| Compound | Space group | Theory | out-of-plane (c-axis) ρλ product [10⁻¹⁶ Ω m²] |
|---|---|---|---|
| Al$_{3}$Cu$_{2}$La | #191 | r²SCAN | 20.89 |